Simulation summary

Task: estimate the DFT (r2SCAN) result for SrAg5 (F-43m) (at 0.5 GPa).
Answer: lowest optical phonon at the zone centre (negative if imaginary) 49.97 cm⁻¹